{"compound": "rock-salt NbC", "space_group": "Fm-3m", "method": "PBE", "remark": "without LO-TO splitting", "top optical phonon [cm⁻¹]": 517, "measured": "zone-centre TO phonon 17 THz (zone-centre optical mode, TO and LO not distinguished)"}
{"compound": "RbCs5I6", "space_group": "P2/m", "method": "PET-MAD-S 1.6 (machine-learned potential)", "remark": "without LO-TO splitting", "top optical phonon [cm⁻¹]": 76}